DFT results

formula; space group; system; theory; remark; result
NiCoZr2Sb2; P-4m2; lattice parameters set to Zr2CoNiBi2 values; optB88-vdW; -; density of electronic states g(E) within roughly 0.2 eV on either side of the Fermi level 0.505 states/eV per atom
YScInN3; Imm2; -; GGA-PBEsol; -; "a 3.309 Å; b lattice parameter 4.694 Å; c-axis lattice parameter 9.823 Å; D_calc 6.327 g/cm3; nearest-neighbor distance averaged over all atoms 2.284 Å"
wurtzite InN; P63mc; +1.12% shear strain between [1-100] and [11-20]; PET-OMat-S (machine-learned potential); -; "strain energy 0.359 meV/atom; shear stress τ 0.636 GPa"
Fe2Mn3Pt2Ni; Amm2; -; PET-OMat-S (machine-learned potential); doubtful: it relaxed to a cell whose proportions differ from the given one's by over 8%; cell volume per atom 13.1 Å³/atom